At the r²SCAN level, Nd2Nb3Si4 (Pnma) shows a K0 of 132 GPa.
At the r2SCAN+rVV10 level, MgAu2F8 (P2_1/c) shows a K0 of 33 GPa.